Computed values

crystal	space group	case	theory	ionization potential [eV]
Ba2AgO2Br	R-3m, No. 166	(10-14) face	r2SCAN+rVV10	4.25
Mg26ZnO27	Fm-3m	(100) surface	r2SCAN	5.30
BaGaSiH	P3m1, No. 156	(11-20) face	r2SCAN+rVV10	3.64